DFT-HSE06 gives Er on Ga's site in luzonite Ga3AlAs4 in P-43m (an ordered alloy) a stable dopant charge state q (the only one) of 0.00 e.
DFT-HSE06 predicts that sulfur incorporated on the selenium sublattice (S_{Se}) in MgZnSe2 in P-4m2, No. 115 (an ordered alloy) has a stable dopant charge state q (the only one) of 0.00 e.